SiO₂(111) [I4̄3m]; DFT-r2SCAN (remark: may be polar); surface energy σ: 1.1 J/m^2 [lab value: SiO2 (phase not stated): mean surface energy = 0.287 J/m²]
Tl₃InSb₂Te₂Se₄(101) [P2/m]; DFT-r2SCAN; surface energy σ: 0.2 J/m^2
SrPtAl₄Si₂(102) [P4/mmm]; DFT-r2SCAN; surface energy σ: 0.9 J/m^2
BaPbSi₂O₆(010) [Cmcm]; DFT-r2SCAN; surface energy σ: 0.7 J/m^2
Bi₃Ti₃O₁₁(110) [Pn3̄]; DFT-PBEsol; surface energy σ: 0.8 J/m^2
SbAs₃O₆(010) [Pc]; DFT-r2SCAN; surface energy σ: 0.7 J/m^2
Mg₈Ni₃Mn₂O₁₃(001) [Cm]; r2SCAN+U; surface energy σ: 1.4 J/m^2
ScZr₄Os₅(112̄3) [R3̄m]; DFT-r2SCAN; surface energy σ: 2.8 J/m^2
Fe₂Ni₃Cu(311) [Cmmm]; DFT-r2SCAN; surface energy σ: 2.0 J/m^2
Re₈OsIr(001) [Amm2]; DFT-r2SCAN; surface energy σ: 3.1 J/m^2
ScHf₄N₄(310) [I4/m]; DFT-r2SCAN; surface energy σ: 1.7 J/m^2
SrWO₄(110) [I4₁/amd]; r2SCAN+rVV10; surface energy σ: 0.7 J/m^2
chalcopyrite ZnGeSb₂(211); r2SCAN+rVV10; surface energy σ: 0.7 J/m^2
Li₃MgHf₁₂N₁₆(001) [Amm2]; DFT-r2SCAN; surface energy σ: 1.4 J/m^2
Co2Pt3 [I4/mmm], (105) surface; DFT-r2SCAN; surface energy σ: 1.8 J/m^2
Sn2TeS3Cl2 [P1], (001) surface; r2SCAN+rVV10; surface energy σ: 0.1 J/m^2
Hf₄TaNbAl₂(104) [Amm2]; DFT-r2SCAN; surface energy σ: 2.2 J/m^2
BaLa₂GeTe₂(011̄2) [P3̄m1]; DFT-r2SCAN; surface energy σ: 0.4 J/m^2
Pb5TeS4 [I4/m], (100) surface; DFT-r2SCAN (remark: perhaps lowered by a distortion); surface energy σ: 0.2 J/m^2
Cd₂TeS(112̄0) [R3m]; DFT-r2SCAN; surface energy σ: 0.2 J/m^2
GaSiPN₄(101̄1) [R3]; DFT-r2SCAN (remark: may be polar); surface energy σ: 2.6 J/m^2
DyGaAl [P63/mmc], (10-13) surface; DFT-r2SCAN; surface energy σ: 1.3 J/m^2
TiWO₄(010) [Cmcm]; r2SCAN+rVV10; surface energy σ: 1.4 J/m^2
Al₆Sb₄Te₃(001) [Imm2]; r2SCAN+rVV10 (remark: may be polar); surface energy σ: 0.4 J/m^2